DFT results

Within a dielectric-dependent hybrid with spin–orbit coupling, β-In0.5Ga1.5O3/β-Ga2O3 on β-In0.25Ga1.75O3(−201) (remark: this method failed a lab check: barrier for holes) is found to have a hole barrier from the first layer into the second of 0.218 eV.
Within HSE06 with spin–orbit coupling, the GaN/In<sub>0.0625</sub>Al<sub>0.0625</sub>Ga<sub>0.875</sub>N heterojunction, coherently strained to (10−10)-oriented GaN (remark: this method failed a lab check: barrier for holes) is found to have a hole barrier from the first layer into the second of -0.0347 eV.
the AlGaN (81.25% Al)/AlN heterojunction, coherently strained to (0001)-oriented AlN was studied in HSE06 with spin–orbit coupling (remark: this method failed a lab check: barrier for holes), where its hole barrier from the first layer into the second equals 0.0885 eV.
the PbZrO<sub>3</sub>/Ba<sub>0.5</sub>Sr<sub>0.5</sub>ZrO<sub>3</sub> heterojunction, coherently strained to (001)-oriented PbZrO<sub>3</sub> was studied in a dielectric-dependent hybrid with spin–orbit coupling, where its hole barrier from the first layer into the second equals 1.13 eV, its calculated first layer's gap equals 3.49 eV and its calculated second layer's gap equals 5.49 eV.
the β-(Al0.125Ga0.875)2O3/β-AlIn0.5Ga0.5O3 heterojunction, coherently strained to (010)-oriented β-(Al0.125Ga0.875)2O3 was studied in a dielectric-dependent hybrid with spin–orbit coupling (remark: this method failed a lab check: barrier for holes), where its hole barrier from the first layer into the second equals 0.0824 eV.
Mg0.125Zn0.875O/Mg0.125Cd0.125Zn0.75O on GaN(0001) was studied in HSE06 with spin–orbit coupling (remark: this method failed a lab check: barrier for holes), where its hole barrier from the first layer into the second equals -0.00538 eV.
the β-Al<sub>0.5</sub>In<sub>0.25</sub>Ga<sub>1.25</sub>O<sub>3</sub>/β-Al<sub>0.5</sub>In<sub>0.5</sub>GaO<sub>3</sub> heterojunction, coherently strained to (−201)-oriented β-Al<sub>0.5</sub>In<sub>0.5</sub>GaO<sub>3</sub> was studied in a dielectric-dependent hybrid with spin–orbit coupling (remark: this method failed a lab check: barrier for holes), where its hole barrier from the first layer into the second equals -0.198 eV.
Within a dielectric-dependent hybrid with spin–orbit coupling, the PbHfO<sub>3</sub>/PbSnO<sub>3</sub> heterojunction, coherently strained to (001)-oriented PbSnO<sub>3</sub> is found to have a hole barrier from the first layer into the second of 0.274 eV, a calculated first layer's gap of 3.54 eV and a calculated second layer's gap of 3.00 eV.
the Sr<sub>0.5</sub>Pb<sub>0.5</sub>Hf<sub>0.5</sub>Sn<sub>0.5</sub>O<sub>3</sub>/LaAl<sub>0.25</sub>Y<sub>0.75</sub>O<sub>3</sub> heterojunction, coherently strained to (001)-oriented Sr<sub>0.5</sub>Pb<sub>0.5</sub>Hf<sub>0.5</sub>Sn<sub>0.5</sub>O<sub>3</sub> was studied in a dielectric-dependent hybrid with spin–orbit coupling, where its hole barrier from the first layer into the second equals 0.200 eV, its calculated first layer's gap equals 4.53 eV and its calculated second layer's gap equals 6.64 eV.
Within a dielectric-dependent hybrid with spin–orbit coupling, the Ba<sub>0.5</sub>Sr<sub>0.5</sub>Zr<sub>0.5</sub>Sn<sub>0.5</sub>O<sub>3</sub>/Sr<sub>0.5</sub>Pb<sub>0.5</sub>SnO<sub>3</sub> heterojunction, coherently strained to (001)-oriented Ba<sub>0.5</sub>Sr<sub>0.5</sub>Zr<sub>0.5</sub>Sn<sub>0.5</sub>O<sub>3</sub> is found to have a hole barrier from the first layer into the second of -0.941 eV, a calculated first layer's gap of 6.58 eV and a calculated second layer's gap of 3.13 eV.
Within a dielectric-dependent hybrid with spin–orbit coupling, the BaSn<sub>0.5</sub>Ge<sub>0.5</sub>O<sub>3</sub>/Sr<sub>0.5</sub>Ca<sub>0.5</sub>Hf<sub>0.25</sub>Sn<sub>0.75</sub>O<sub>3</sub> heterojunction, coherently strained to (001)-oriented BaSn<sub>0.5</sub>Ge<sub>0.5</sub>O<sub>3</sub> is found to have a hole barrier from the first layer into the second of 0.429 eV, a calculated first layer's gap of 2.04 eV and a calculated second layer's gap of 5.42 eV.
Within HSE06 with spin–orbit coupling, the InAs/InAs<sub>0.125</sub>P<sub>0.5625</sub>Sb<sub>0.3125</sub> heterojunction, coherently strained to (001)-oriented GaSb is found to have a hole barrier from the first layer into the second of -0.123 eV and a calculated first layer's gap of 0.263 eV.
Within HSE06 with spin–orbit coupling, Al0.1875Ga0.8125N/In0.125Ga0.875N on Al0.1875Ga0.8125N(0001) (remark: this method failed a lab check: barrier for holes) is found to have a hole barrier from the first layer into the second of -0.301 eV.
the AlGaN (25% Al)/AlGaN (6.25% Al) heterojunction, coherently strained to (0001)-oriented GaN was studied in HSE06 with spin–orbit coupling (remark: this method failed a lab check: barrier for holes), where its hole barrier from the first layer into the second equals -0.127 eV.
the β-(Al<sub>0.125</sub>Ga<sub>0.875</sub>)<sub>2</sub>O<sub>3</sub>/β-Ga<sub>2</sub>O<sub>3</sub> heterojunction, coherently strained to (010)-oriented β-Ga<sub>2</sub>O<sub>3</sub> was studied in a dielectric-dependent hybrid with spin–orbit coupling (remark: this method failed a lab check: barrier for holes), where its hole barrier from the first layer into the second equals 0.0219 eV.
the AgNbO<sub>3</sub>/KTa<sub>0.25</sub>Nb<sub>0.75</sub>O<sub>3</sub> heterojunction, coherently strained to (001)-oriented AgNbO<sub>3</sub> was studied in a dielectric-dependent hybrid with spin–orbit coupling, where its hole barrier from the first layer into the second equals 0.834 eV, its calculated first layer's gap equals 2.26 eV and its calculated second layer's gap equals 3.10 eV.